DFT results

Formula, System, Theory, Remark, Result
β-Si3N4(0001) with 6.0 OH and 6.0 NH per nm², "those unreacted O-H bonds that were held in place (6 per cell) around the step O-H* + HfCl4 → O-HfCl3* + HCl, 1.5 nm² cell", finite-field PBEsol, not checked against measurements; the product may have lower forms; each bond is taken as a local mode, "summed infrared intensity of their stretches (after the step, field normal to the surface) 92 km/mol"
H-covered Si(110), "those unreacted Si-H bonds that were held in place (9 per cell) around the step H* + H* → H2(g) (at two bonded surface atoms (Si-H and Ge-H)), 1.3 nm² cell", finite-field PBEsol, not checked against measurements; the product may have lower forms; each bond is taken as a local mode, "summed infrared intensity of their stretches (after the step, field normal to the surface) 64 km/mol"
a-SiO2 with 4.1 surface OH sites per nm², "those unreacted O-H bonds that were held in place (4 per cell) around the step O-H* + SiH2I2 → O-SiH2I* + HI, slab model with a cell area of 1.5 nm²", finite-field PBEsol, "not checked against measurements; one small patch, and a learned potential made the glass; each bond is taken as a local mode", "summed infrared intensity of their stretches (before the step, field normal to the surface) 33 km/mol"